Relaxed structures from a DFT study of interstitial H near the interface of HfO2 on GaAs(110)

They can include metastable forms and reference structures, such as a clean host or a free molecule. Learned potentials proposed many of the starting structures, and made any amorphous part.

A periodic cell (As48Ga48H5Hf39O78, charge +1), relaxed in r2SCAN:
218
Lattice="11.3358 0 0 0 12.0234 0 -0.0142 0.5917 27.5038" pbc="T T T"
Ga 8.189 2.289 0.071
As 1.268 0.123 0.284
As 6.889 4.39 0.282
Ga 2.852 2.067 0.431
As 1.327 4.046 0.432
Ga 8.602 10.419 0.359
Ga 8.511 6.166 0.598
As 7.345 8.32 0.648
Ga 2.671 10.171 0.574
As 1.288 8.097 0.708
Ga 2.651 6.02 0.777
Ga 5.84 0.204 2.2
As 9.796 2.173 2.187
Ga 0.077 0.307 2.386
As 4.298 2.13 2.424
Ga 5.668 4.179 2.416
H 10.554 9.233 2.394
As 4.325 10.245 2.364
Ga -0.002 4.028 2.465
As 4.323 6.212 2.504
Ga 5.705 8.239 2.502
As 9.753 10.54 2.52
As 9.901 6.032 2.582
Ga 0.221 7.721 2.775
Ga 8.521 2.159 4.32
As 1.438 0.211 4.434
As 7.058 0.187 4.367
As 1.472 4.145 4.425
As 7.071 4.141 4.433
Ga 2.906 10.266 4.397
Ga 2.933 2.158 4.46
Ga 2.908 6.15 4.524
As 7.099 8.185 4.501
Ga 8.46 6.143 4.56
Ga 8.444 10.225 4.583
As 1.54 8.204 4.664
As 9.929 2.179 6.349
Ga 5.681 0.181 6.401
Ga 0.037 4.163 6.418
As 4.256 10.208 6.442
Ga 0.026 0.194 6.467
As 4.268 2.167 6.496
Ga 5.695 4.152 6.474
As 4.304 6.169 6.52
As 9.938 6.163 6.493
Ga 5.676 8.204 6.498
As 9.954 10.2 6.502
Ga 11.331 8.177 6.584
Ga 8.521 2.178 8.375
As 1.459 4.186 8.401
As 7.119 12.183 8.378
Ga 2.841 2.165 8.495
As 7.097 4.171 8.471
Ga 2.867 6.187 8.522
Ga 8.505 6.183 8.491
As 1.449 8.183 8.538
As 7.098 8.202 8.487
Ga 2.833 10.214 8.463
Ga 8.543 10.187 8.522
As 1.408 12.203 8.499
As 9.978 2.202 10.347
Ga 0.06 4.199 10.386
Ga 5.675 12.191 10.356
As 4.239 2.153 10.497
Ga 5.627 4.175 10.459
As 4.263 6.207 10.538
As 9.931 6.173 10.471
Ga 5.645 8.236 10.472
As 4.201 10.219 10.478
As 9.996 10.16 10.522
Ga 0.051 8.143 10.557
Ga 0.02 12.207 10.558
As 7.275 12.188 12.216
Ga 8.493 2.279 12.262
As 1.521 4.171 12.343
As 7.029 4.194 12.447
Ga 8.379 6.216 12.374
As 7.023 8.233 12.468
Ga 8.564 10.126 12.509
Ga 2.736 10.211 12.506
Ga 2.904 2.133 12.597
As 1.458 8.117 12.582
As 1.365 12.232 12.646
Ga 2.968 6.144 12.669
Ga 5.665 12.11 13.936
As 10.012 2.338 14.21
Ga 11.318 4.497 14.157
As 9.67 6.244 14.415
Ga 11.173 8.2 14.421
As 4.154 10.233 14.418
Ga 5.689 4.166 14.531
Ga 5.647 8.253 14.522
As 4.337 2.071 14.575
Ga 11.119 12.228 14.63
As 9.787 10.195 14.682
As 4.3 6.189 14.763
H 8.956 2.393 15.293
O 1.161 5.059 15.426
O 6.486 11.691 15.592
H 6.599 8.485 15.737
O 7.022 4.137 15.954
O 0.404 8.027 16.314
O 0.081 0.73 16.512
Hf 4.37 11.944 16.619
Hf 8.327 5.628 16.734
Hf 1.563 6.265 16.822
O 8.662 7.907 17.211
O 9.065 3.834 17.307
Hf 10.241 9.078 17.326
O 6.529 6.316 17.431
Hf 7.236 11.627 17.377
O 3.083 1.204 17.473
O 5.856 1.21 17.465
O 2.732 10.766 17.476
Hf 10.391 2.346 17.637
Hf 6.926 2.881 17.616
O 3.235 7.505 17.628
O 8.534 1.324 17.687
O 2.888 4.932 17.708
O 5.377 10.526 17.78
O 8.979 10.669 17.812
O 5.094 3.798 17.853
O 0.231 5.544 18.043
Hf 4.635 5.959 18.004
Hf 1.297 12.206 18.056
O 1.082 2.482 18.2
Hf 3.21 3.037 18.378
Hf 3.704 9.312 18.47
O 8.716 5.967 18.744
O 0.066 10.438 18.674
Hf 7.424 7.59 18.923
O 10.812 0.956 19.131
O 10.633 7.954 19.051
O 5.278 7.78 19.233
O 7.253 11.813 19.487
Hf 10.547 5.946 19.637
Hf 9.327 11.712 19.592
O 7.157 3.238 19.654
O 10.421 3.482 19.673
O 2.152 9.08 19.859
O 7.696 9.293 19.888
O 1.928 0.685 19.987
O 4.341 2.152 20.042
O 2.254 3.762 20.05
O 4.906 5.245 19.981
O 4.195 10.389 20.215
Hf 0.72 2.424 20.43
Hf 0.163 9.173 20.366
Hf 6.274 10.499 20.632
O 7.25 6.834 20.823
Hf 8.779 3.406 20.922
O 8.93 1.267 20.971
Hf 5.527 3.467 20.957
O 0.67 6.397 21.043
O 10.13 10.62 21.084
Hf 3.49 0.596 21.237
O 9.41 5.296 21.229
Hf 5.258 6.817 21.25
O 3.286 7.08 21.453
Hf 2.27 5.174 21.551
O 5.425 12.117 21.612
O 10.043 8.049 21.678
Hf 3.121 9.177 21.732
O 5.288 8.845 21.875
O 0.163 1.29 22.084
O 0.894 3.708 22.114
O 7.216 4.347 22.113
O 4.103 4.28 22.243
O 1.137 8.935 22.235
O 7.53 10.861 22.339
O 2.889 1.87 22.589
Hf 8.18 6.27 22.569
O 3.062 11.067 22.576
O 5.933 2.324 22.709
Hf 9.192 9.588 22.726
Hf 9.665 0.905 22.856
O 9.322 3.001 22.853
Hf 0.202 7.255 23.05
O 5.867 6.516 23.176
O 7.745 8.274 23.334
O 1.78 5.902 23.379
Hf 6.261 12.277 23.402
O 9.995 6.063 23.614
Hf 0.948 2.423 23.736
O 10.037 11.149 23.794
Hf 5.813 8.661 23.903
O 3.533 8.825 23.936
O 7.912 1.145 24.049
Hf 4.222 3.046 23.956
Hf 7.586 3.19 23.989
O 10.246 8.609 24.178
O 5.54 10.61 24.312
O 4.591 0.963 24.492
O 7.811 5.331 24.475
O 10.714 1.458 24.614
Hf 3.422 11.389 24.559
O 1.718 12.434 24.671
O 2.424 3.214 24.843
O 4.001 5.05 24.776
O 0.183 4.227 24.892
O 5.918 3.544 25.016
Hf 5.813 5.695 25.174
O 0.88 7.284 25.172
Hf 2.029 5.25 25.275
Hf 9.814 5.091 25.364
O 0.951 9.871 25.365
Hf 11.298 11.683 25.385
O 5.687 7.635 25.559
Hf 2.56 8.532 25.643
O 8.812 3.376 25.78
Hf 10.723 8.585 26.069
O 3.408 10.305 26.32
O 3.122 6.771 26.417
O 9.743 6.784 26.566
O 9.984 10.448 26.596
H 3.905 2.644 26.795
H 6.431 8.814 26.957
As 6.954 0.758 27.459

A periodic cell (As48Ga48H5Hf39O78, charge +1), relaxed in r2SCAN:
218
Lattice="11.3358 0 0 0 12.0234 0 -0.0142 0.5917 27.5038" pbc="T T T"
Ga 8.227 2.27 0.091
As 1.216 0.115 0.302
As 6.87 4.322 0.289
Ga 2.805 2.056 0.427
As 1.271 4.031 0.406
Ga 8.969 10.7 0.488
Ga 8.545 6.035 0.587
Ga 2.62 10.155 0.565
As 1.269 8.076 0.713
As 7.109 8.077 0.651
Ga 2.58 6.012 0.782
H 8.08 9.072 1.29
Ga 5.838 0.185 2.222
As 9.794 2.187 2.204
Ga 0.044 0.282 2.434
As 4.27 2.107 2.414
Ga 5.646 4.151 2.432
As 4.253 10.268 2.373
Ga 11.292 4.096 2.458
As 4.23 6.137 2.526
As 9.917 6.154 2.564
Ga 5.492 8.201 2.57
As 10.007 10.275 2.622
Ga 11.262 8.188 2.696
Ga 8.497 2.161 4.321
As 7.054 0.179 4.364
As 1.422 4.138 4.423
As 7.051 4.141 4.436
Ga 2.832 10.244 4.426
As 1.419 0.226 4.46
Ga 2.909 2.166 4.462
Ga 2.803 6.162 4.527
Ga 8.432 6.15 4.51
As 7.056 8.19 4.456
Ga 8.448 10.223 4.517
As 1.443 8.203 4.569
Ga 5.658 0.175 6.393
As 9.894 2.179 6.355
Ga 11.326 4.169 6.415
As 4.229 10.208 6.437
Ga 11.319 0.19 6.473
As 4.252 2.172 6.49
Ga 5.659 4.171 6.47
As 4.253 6.181 6.496
As 9.903 6.181 6.463
Ga 5.645 8.205 6.476
Ga 11.32 8.191 6.543
As 9.911 10.194 6.488
Ga 8.484 2.182 8.374
As 1.431 4.19 8.389
As 7.089 12.184 8.375
Ga 2.814 2.167 8.486
As 7.068 4.182 8.464
Ga 2.841 6.192 8.512
Ga 8.484 6.188 8.471
As 1.42 8.184 8.516
As 7.07 8.202 8.468
Ga 2.808 10.212 8.459
Ga 8.515 10.188 8.512
As 1.382 12.203 8.497
As 9.953 2.205 10.342
Ga 0.039 4.201 10.379
Ga 5.649 12.192 10.353
As 4.215 2.156 10.491
Ga 5.605 4.179 10.456
As 4.239 6.209 10.529
As 9.91 6.176 10.457
Ga 0.029 8.146 10.54
Ga 5.623 8.236 10.459
As 4.178 10.219 10.474
As 9.973 10.162 10.513
Ga -0.003 12.21 10.555
As 7.257 12.188 12.211
Ga 8.473 2.28 12.26
As 1.5 4.173 12.339
As 7.009 4.197 12.446
Ga 8.363 6.217 12.365
As 7.004 8.232 12.457
Ga 8.547 10.125 12.505
Ga 2.719 10.213 12.504
Ga 2.888 2.136 12.595
As 1.438 8.119 12.571
As 1.348 12.234 12.643
Ga 2.948 6.146 12.658
Ga 5.654 12.11 13.936
As 9.994 2.333 14.209
Ga 11.299 4.492 14.157
As 9.655 6.245 14.409
Ga 11.163 8.197 14.417
As 4.141 10.234 14.417
Ga 5.674 4.17 14.534
Ga 5.63 8.251 14.514
As 4.325 2.072 14.576
Ga 11.11 12.226 14.629
As 9.775 10.194 14.683
As 4.275 6.192 14.757
H 8.937 2.386 15.291
O 1.137 5.039 15.438
O 6.48 11.688 15.594
H 6.589 8.474 15.726
O 7.015 4.142 15.958
O 0.406 8.02 16.31
O 0.086 0.729 16.511
Hf 4.375 11.938 16.618
Hf 8.326 5.627 16.734
Hf 1.576 6.259 16.812
O 8.666 7.909 17.216
O 9.07 3.833 17.302
Hf 10.249 9.076 17.325
O 6.533 6.32 17.442
Hf 7.241 11.626 17.376
O 3.092 1.2 17.476
O 5.865 1.21 17.466
O 2.741 10.762 17.483
Hf 10.398 2.344 17.633
Hf 6.935 2.88 17.618
O 3.248 7.503 17.641
O 8.542 1.322 17.691
O 2.904 4.926 17.697
O 5.386 10.523 17.782
O 8.986 10.668 17.814
O 5.107 3.798 17.873
Hf 4.643 5.959 18.021
O 0.26 5.551 18.058
Hf 1.305 12.205 18.056
O 1.091 2.481 18.2
Hf 3.222 3.034 18.375
Hf 3.716 9.311 18.478
O 8.728 5.966 18.744
O 0.077 10.437 18.673
Hf 7.438 7.589 18.932
O 10.821 0.954 19.13
O 10.643 7.957 19.054
O 5.292 7.784 19.249
O 7.259 11.806 19.487
Hf 10.56 5.951 19.639
Hf 9.336 11.711 19.592
O 7.169 3.239 19.658
O 10.43 3.481 19.671
O 2.167 9.084 19.87
O 7.716 9.288 19.904
O 1.941 0.684 19.988
O 4.354 2.147 20.049
O 2.271 3.761 20.046
O 4.91 5.25 19.997
O 4.21 10.387 20.225
Hf 0.732 2.425 20.423
Hf 0.177 9.176 20.367
Hf 6.289 10.493 20.643
O 7.263 6.828 20.831
Hf 8.792 3.407 20.922
O 8.94 1.268 20.97
Hf 5.538 3.467 20.959
O 0.685 6.395 21.048
O 10.145 10.623 21.086
Hf 3.504 0.591 21.238
O 9.425 5.297 21.232
Hf 5.276 6.824 21.267
Hf 2.29 5.174 21.549
O 3.301 7.082 21.46
O 5.438 12.113 21.622
O 10.06 8.048 21.678
Hf 3.138 9.174 21.742
O 5.305 8.845 21.897
O 0.178 1.291 22.078
O 0.914 3.707 22.107
O 7.228 4.349 22.118
O 1.153 8.934 22.242
O 4.117 4.276 22.254
O 7.553 10.87 22.34
O 2.91 1.862 22.597
Hf 8.198 6.267 22.576
O 3.08 11.062 22.587
O 5.955 2.322 22.712
Hf 9.204 9.586 22.725
Hf 9.681 0.903 22.852
O 9.337 3 22.854
Hf 0.218 7.253 23.048
O 5.872 6.519 23.201
O 7.755 8.274 23.332
O 1.802 5.903 23.38
Hf 6.284 12.273 23.406
O 10.012 6.059 23.615
Hf 0.969 2.427 23.728
O 10.05 11.147 23.796
Hf 5.827 8.646 23.94
Hf 4.243 3.043 23.963
Hf 7.6 3.186 23.987
O 3.561 8.816 23.965
O 7.932 1.143 24.054
O 10.254 8.605 24.178
O 5.57 10.605 24.328
O 4.62 0.961 24.506
O 7.832 5.319 24.48
O 10.736 1.456 24.603
Hf 3.451 11.387 24.566
O 1.744 12.433 24.68
O 2.445 3.216 24.841
O 4.025 5.051 24.795
O 0.206 4.213 24.864
O 5.937 3.535 25.024
Hf 5.841 5.688 25.192
O 0.881 7.274 25.174
Hf 2.051 5.253 25.274
O 0.954 9.866 25.339
Hf 9.844 5.07 25.358
Hf -0.007 11.683 25.367
O 5.787 7.627 25.615
Hf 2.553 8.54 25.664
O 8.833 3.369 25.795
Hf 10.736 8.574 26.067
O 3.412 10.317 26.326
O 3.122 6.777 26.429
O 9.74 6.772 26.556
O 9.993 10.443 26.618
H 3.866 2.61 26.797
H 6.761 9.495 26.947
As 7.051 0.686 27.495

A periodic cell (As48Ga48H5Hf39O78, charge +1), relaxed in r2SCAN:
218
Lattice="11.3358 0 0 0 12.0234 0 -0.0142 0.5917 27.5038" pbc="T T T"
Ga 8.215 2.273 0.077
As 1.275 0.118 0.27
As 6.899 4.366 0.271
Ga 2.849 2.057 0.412
As 1.306 4.018 0.412
Ga 8.688 10.381 0.45
Ga 8.51 6.145 0.612
As 7.353 8.308 0.641
Ga 2.651 10.146 0.551
As 1.279 8.076 0.711
Ga 2.593 6.011 0.771
Ga 5.848 0.177 2.149
As 9.82 2.172 2.183
Ga 0.072 0.265 2.369
As 4.303 2.105 2.406
Ga 11.324 4.074 2.45
Ga 5.668 4.153 2.387
Ga 5.628 8.204 2.395
As 4.305 10.24 2.355
As 9.96 6.128 2.548
As 4.288 6.164 2.473
As 10.026 10.262 2.494
Ga 11.277 8.177 2.704
As 7.042 0.211 4.34
Ga 8.535 2.168 4.294
As 1.448 0.213 4.421
Ga 2.937 2.156 4.442
As 1.47 4.14 4.406
As 7.058 4.104 4.418
Ga 2.878 10.238 4.396
Ga 8.521 6.031 4.5
Ga 2.858 6.17 4.483
As 6.886 7.876 4.481
H 7.857 9.068 4.471
Ga 8.81 10.654 4.51
As 1.487 8.203 4.552
As 9.934 2.185 6.339
Ga 5.696 0.167 6.41
Ga 0.044 4.172 6.401
As 4.252 10.209 6.43
Ga 0.076 0.23 6.478
As 4.277 2.156 6.48
Ga 5.687 4.152 6.465
As 4.253 6.147 6.5
As 9.944 6.176 6.471
Ga 0.045 8.175 6.521
As 10.008 10.221 6.548
Ga 5.608 8.181 6.561
Ga 8.528 2.189 8.364
As 1.454 4.176 8.394
As 7.122 12.196 8.382
As 1.432 0.188 8.514
Ga 2.861 2.171 8.49
As 7.096 4.177 8.457
Ga 2.853 6.177 8.522
Ga 8.516 6.179 8.471
As 1.448 8.181 8.517
As 7.107 8.2 8.481
Ga 2.838 10.21 8.459
Ga 8.532 10.202 8.526
As 9.976 2.201 10.341
Ga 0.061 4.194 10.38
Ga 5.674 12.193 10.36
As 4.248 2.16 10.495
Ga 5.635 4.18 10.454
As 4.265 6.208 10.528
As 9.934 6.171 10.457
Ga 0.052 8.141 10.54
Ga 5.649 8.236 10.469
As 4.204 10.218 10.473
As 9.998 10.159 10.514
Ga 0.021 12.21 10.557
As 7.278 12.187 12.214
Ga 8.493 2.279 12.259
As 1.524 4.172 12.334
As 7.033 4.196 12.442
Ga 8.385 6.215 12.365
As 7.028 8.231 12.461
Ga 8.567 10.125 12.506
Ga 2.735 10.21 12.502
Ga 2.906 2.135 12.593
As 1.456 8.115 12.569
As 1.366 12.232 12.643
Ga 2.971 6.145 12.661
Ga 5.665 12.108 13.934
As 10.016 2.338 14.202
Ga 11.322 4.498 14.151
As 9.672 6.242 14.407
Ga 11.175 8.197 14.415
As 4.156 10.23 14.41
Ga 5.69 4.166 14.526
Ga 5.649 8.251 14.515
As 4.338 2.071 14.569
Ga 11.118 12.228 14.629
As 9.789 10.194 14.675
As 4.301 6.189 14.753
H 8.962 2.397 15.287
O 1.169 5.063 15.413
O 6.486 11.687 15.587
H 6.604 8.482 15.726
O 7.022 4.134 15.946
O 0.404 8.026 16.306
O 0.079 0.725 16.506
Hf 4.369 11.938 16.617
Hf 8.326 5.626 16.73
Hf 1.562 6.262 16.82
O 8.661 7.901 17.204
O 9.062 3.83 17.302
Hf 10.241 9.072 17.324
O 6.527 6.312 17.423
Hf 7.237 11.625 17.373
O 3.081 1.199 17.465
O 5.854 1.206 17.46
O 2.731 10.761 17.471
Hf 10.389 2.344 17.637
Hf 6.924 2.877 17.61
O 3.234 7.5 17.622
O 8.531 1.321 17.677
O 2.886 4.928 17.703
O 5.092 3.794 17.843
O 5.376 10.521 17.773
O 8.98 10.665 17.804
O 0.223 5.537 18.03
Hf 4.635 5.953 18.003
Hf 1.295 12.2 18.051
O 1.081 2.476 18.194
Hf 3.209 3.031 18.372
Hf 3.703 9.305 18.467
O 8.713 5.963 18.739
O 0.066 10.431 18.669
Hf 7.421 7.585 18.92
O 10.634 7.946 19.044
O 10.81 0.948 19.125
O 5.277 7.773 19.227
O 7.252 11.806 19.481
O 7.156 3.232 19.648
Hf 10.546 5.938 19.631
Hf 9.327 11.703 19.591
O 10.419 3.474 19.666
O 2.152 9.075 19.853
O 7.699 9.288 19.881
O 1.928 0.68 19.98
O 4.341 2.147 20.033
O 2.253 3.755 20.043
O 4.909 5.238 19.975
O 4.197 10.381 20.21
Hf 0.719 2.417 20.427
Hf 0.163 9.164 20.362
Hf 6.276 10.491 20.631
O 7.249 6.829 20.818
Hf 8.777 3.399 20.918
O 8.93 1.26 20.965
Hf 5.527 3.459 20.954
O 0.67 6.39 21.033
O 10.131 10.612 21.08
Hf 3.491 0.59 21.23
O 9.409 5.29 21.222
Hf 5.258 6.807 21.249
O 3.286 7.072 21.443
Hf 2.269 5.168 21.544
O 5.425 12.112 21.606
O 10.042 8.041 21.672
Hf 3.122 9.169 21.729
O 5.29 8.835 21.87
O 0.162 1.284 22.078
O 0.893 3.701 22.106
O 7.216 4.341 22.108
O 4.104 4.277 22.237
O 1.137 8.926 22.228
O 7.532 10.857 22.332
O 2.892 1.865 22.581
Hf 8.18 6.264 22.566
O 3.059 11.061 22.567
O 5.934 2.318 22.703
Hf 9.191 9.579 22.724
O 9.322 2.994 22.847
Hf 9.664 0.898 22.853
Hf 0.2 7.249 23.046
O 5.868 6.507 23.173
O 7.742 8.267 23.33
O 1.78 5.895 23.37
Hf 6.261 12.271 23.397
O 9.993 6.055 23.608
Hf 0.945 2.418 23.734
O 10.031 11.142 23.791
Hf 5.806 8.653 23.903
O 3.533 8.813 23.929
O 7.911 1.139 24.044
Hf 4.222 3.041 23.951
Hf 7.588 3.184 23.987
O 10.248 8.601 24.172
O 5.538 10.603 24.302
O 4.593 0.958 24.489
O 7.813 5.323 24.471
O 10.712 1.45 24.607
Hf 3.417 11.388 24.55
O 1.717 12.436 24.662
O 2.425 3.211 24.836
O 4.003 5.046 24.773
O 0.182 4.22 24.879
O 5.918 3.536 25.011
Hf 5.816 5.688 25.172
O 0.876 7.273 25.162
Hf 2.03 5.25 25.268
O 0.956 9.869 25.329
Hf 9.816 5.085 25.36
Hf 11.298 11.671 25.377
O 5.687 7.625 25.559
Hf 2.552 8.534 25.643
O 8.817 3.369 25.777
Hf 10.728 8.572 26.067
O 3.415 10.304 26.306
O 3.104 6.768 26.416
O 9.738 6.777 26.562
O 10.002 10.432 26.598
H 3.912 2.649 26.785
H 6.454 8.868 26.936
As 7.038 0.706 27.469

A periodic cell (As48Ga48H5Hf39O78, net moment 1 μB), relaxed in r2SCAN:
218
Lattice="11.3358 0 0 0 12.0234 0 -0.0142 0.5917 27.5038" pbc="T T T"
As 7.001 0.123 0.003
Ga 8.147 2.279 0.087
As 1.272 0.12 0.324
As 6.86 4.368 0.297
Ga 9.236 11.101 0.258
Ga 2.844 2.068 0.445
As 1.297 4.034 0.42
Ga 8.527 6.085 0.595
Ga 2.654 10.153 0.574
As 1.287 8.077 0.715
As 7.18 8.157 0.703
Ga 2.597 6.019 0.793
H 8.133 9.193 1.251
Ga 5.836 0.194 2.216
As 9.797 2.188 2.188
Ga 0.058 0.271 2.444
As 4.284 2.125 2.44
Ga 5.648 4.169 2.442
As 4.274 10.259 2.392
Ga 11.285 4.103 2.451
As 4.247 6.161 2.537
As 9.96 10.313 2.514
As 9.932 6.175 2.556
Ga 5.544 8.207 2.559
Ga 11.237 8.25 2.671
Ga 8.512 2.169 4.304
As 7.063 0.19 4.36
As 1.422 4.157 4.421
As 7.072 4.158 4.436
Ga 2.84 10.251 4.425
As 1.436 0.239 4.471
Ga 2.91 2.187 4.468
Ga 2.8 6.186 4.516
Ga 8.451 6.171 4.502
As 7.08 8.21 4.467
Ga 8.481 10.245 4.465
As 1.431 8.224 4.552
Ga 5.672 0.186 6.383
As 9.903 2.188 6.352
Ga -0.004 4.181 6.411
As 4.24 10.218 6.438
Ga -0.004 0.199 6.471
As 4.265 2.186 6.492
Ga 5.67 4.187 6.459
As 4.259 6.197 6.489
As 9.914 6.194 6.465
Ga 5.661 8.218 6.471
Ga 11.328 8.207 6.532
As 9.918 10.209 6.47
Ga 8.493 2.191 8.367
As 1.44 4.199 8.388
As 7.096 12.193 8.375
As 1.393 0.188 8.5
Ga 2.827 2.175 8.483
As 7.075 4.192 8.462
Ga 2.852 6.202 8.505
Ga 8.494 6.198 8.467
As 1.429 8.193 8.513
As 7.079 8.212 8.47
Ga 2.82 10.22 8.456
Ga 8.527 10.197 8.495
As 9.96 2.209 10.34
Ga 0.048 4.205 10.375
Ga 5.659 12.197 10.353
As 4.224 2.162 10.493
Ga 5.614 4.184 10.452
As 4.247 6.215 10.528
As 9.918 6.181 10.457
Ga 0.039 8.152 10.536
Ga 5.634 8.241 10.458
As 4.186 10.223 10.476
As 9.979 10.168 10.507
Ga 0.007 12.214 10.553
As 7.263 12.19 12.216
Ga 8.483 2.282 12.26
As 1.508 4.174 12.338
As 7.017 4.198 12.445
Ga 8.373 6.218 12.365
As 7.013 8.234 12.458
Ga 8.557 10.127 12.501
Ga 2.726 10.214 12.503
Ga 2.896 2.137 12.595
As 1.443 8.119 12.573
As 1.353 12.236 12.647
Ga 2.957 6.148 12.658
Ga 5.662 12.109 13.944
As 10.003 2.333 14.21
Ga 11.309 4.494 14.156
As 9.658 6.24 14.414
Ga 11.167 8.193 14.421
As 4.147 10.231 14.416
Ga 5.681 4.166 14.533
Ga 5.638 8.248 14.514
As 4.329 2.07 14.579
Ga 11.113 12.223 14.635
As 9.779 10.19 14.683
As 4.284 6.188 14.757
H 8.948 2.393 15.294
O 1.153 5.049 15.429
O 6.484 11.683 15.6
H 6.594 8.472 15.728
O 7.015 4.132 15.959
O 0.402 8.015 16.314
O 0.078 0.716 16.516
Hf 4.37 11.925 16.625
Hf 8.322 5.62 16.74
Hf 1.564 6.251 16.826
O 8.658 7.902 17.22
O 9.062 3.824 17.309
Hf 10.243 9.069 17.333
O 6.524 6.307 17.438
Hf 7.236 11.617 17.388
O 3.082 1.187 17.475
O 5.855 1.2 17.472
O 2.737 10.749 17.486
Hf 10.389 2.334 17.649
Hf 6.926 2.87 17.621
O 3.235 7.491 17.642
O 8.528 1.317 17.69
O 2.889 4.917 17.711
O 5.378 10.512 17.781
O 8.984 10.664 17.821
O 5.095 3.787 17.863
O 0.23 5.527 18.044
Hf 4.635 5.946 18.024
Hf 1.295 12.187 18.062
O 1.081 2.463 18.204
Hf 3.213 3.018 18.381
Hf 3.711 9.297 18.488
O 8.715 5.958 18.747
O 0.079 10.417 18.673
Hf 7.422 7.58 18.936
O 10.643 7.939 19.048
O 10.809 0.932 19.134
O 5.281 7.77 19.243
O 7.248 11.797 19.495
Hf 10.548 5.936 19.64
Hf 9.322 11.696 19.615
O 7.16 3.223 19.659
O 10.419 3.458 19.674
O 2.164 9.07 19.872
O 7.706 9.283 19.894
O 1.932 0.665 19.991
O 4.347 2.131 20.045
O 2.262 3.735 20.05
O 4.914 5.234 19.992
O 4.206 10.377 20.231
Hf 0.721 2.402 20.438
Hf 0.174 9.154 20.372
Hf 6.284 10.48 20.662
O 7.254 6.822 20.832
Hf 8.781 3.392 20.932
O 8.932 1.252 20.98
Hf 5.531 3.448 20.966
O 0.683 6.377 21.03
O 10.143 10.601 21.091
Hf 3.496 0.574 21.245
O 9.414 5.282 21.228
Hf 5.266 6.799 21.279
Hf 2.278 5.154 21.547
O 3.294 7.064 21.453
O 5.43 12.104 21.63
O 10.055 8.029 21.669
Hf 3.135 9.159 21.755
O 5.304 8.828 21.89
O 0.164 1.273 22.087
O 0.901 3.684 22.109
O 7.216 4.34 22.115
O 4.112 4.272 22.247
O 1.151 8.909 22.236
O 7.542 10.852 22.349
O 2.902 1.849 22.596
Hf 8.189 6.259 22.582
O 3.063 11.05 22.594
O 5.937 2.314 22.716
Hf 9.21 9.567 22.742
Hf 9.669 0.888 22.876
O 9.319 2.992 22.86
Hf 0.215 7.227 23.046
O 5.867 6.51 23.202
O 7.755 8.261 23.336
O 1.787 5.862 23.367
Hf 6.262 12.261 23.424
O 10.003 6.036 23.613
Hf 0.954 2.405 23.75
O 10.021 11.137 23.817
Hf 5.817 8.646 23.942
Hf 4.23 3.045 23.968
Hf 7.586 3.179 24
O 3.559 8.776 23.95
O 7.91 1.135 24.058
O 10.288 8.576 24.153
O 5.543 10.598 24.325
O 4.595 0.964 24.512
O 7.815 5.318 24.48
O 10.709 1.452 24.608
Hf 3.393 11.415 24.579
O 1.698 12.449 24.694
O 2.435 3.213 24.842
O 4.013 5.055 24.788
O 0.194 4.204 24.885
O 5.921 3.537 25.026
O 0.918 7.251 25.149
Hf 5.827 5.69 25.207
Hf 2.043 5.257 25.284
Hf 9.825 5.056 25.365
O 0.963 9.877 25.355
Hf 11.256 11.684 25.445
O 5.779 7.63 25.61
Hf 2.557 8.545 25.666
O 8.801 3.363 25.792
Hf 10.75 8.544 26.063
O 3.428 10.319 26.317
O 3.131 6.78 26.437
O 9.929 10.286 26.541
O 9.736 6.748 26.559
H 3.899 2.675 26.808
H 6.734 9.464 26.966
